monoclinic disilver oxalate (P21/c) was studied in r2SCAN, where its mean Bader effective charge Q_B of Ag equals 0.70 e, its mean Bader effective charge Q_B of C equals 1.74 e and its mean Bader effective charge Q_B of O equals -1.22 e.

trigonal PSi6V10 (P-31m) was studied in r2SCAN, where its mean Bader effective charge Q_B of V equals 0.88 e, its mean Bader effective charge Q_B of Si equals -1.23 e and its mean Bader effective charge Q_B of P equals -1.42 e.

Within r2SCAN+U, monoclinic AgCu3F7 (C2/m) is found to have a mean Bader effective charge Q_B of Ag of 0.82 e, a mean Bader effective charge Q_B of Cu of 1.44 e and a mean Bader effective charge Q_B of F of -0.73 e.

Within r2SCAN, Nb8V (I4/mmm) is found to have a mean Bader effective charge Q_B of Nb of -0.02 e and a mean Bader effective charge Q_B of V of 0.19 e.

Within r2SCAN+rVV10, triclinic Cl4GdNa (P-1) is found to have a mean Bader effective charge Q_B of Na of 0.90 e, a mean Bader effective charge Q_B of Gd of 2.11 e and a mean Bader effective charge Q_B of Cl of -0.75 e.

triclinic C13H10CrO5 (P-1) was studied in r2SCAN+rVV10, where its mean Bader effective charge Q_B of Cr equals 1.19 e, its mean Bader effective charge Q_B of H equals 0.14 e, its mean Bader effective charge Q_B of C equals 0.27 e and its mean Bader effective charge Q_B of O equals -1.23 e.

CaLa3Co (Pm-3m) was studied in r2SCAN, where its mean Bader effective charge Q_B of Ca equals 0.56 e, its mean Bader effective charge Q_B of La equals 0.40 e and its mean Bader effective charge Q_B of Co equals -1.76 e.

Within r2SCAN, cubic Al2IrV (Fm-3m) is found to have a mean Bader effective charge Q_B of V of 0.52 e, a mean Bader effective charge Q_B of Ir of -4.19 e and a mean Bader effective charge Q_B of Al of 1.84 e.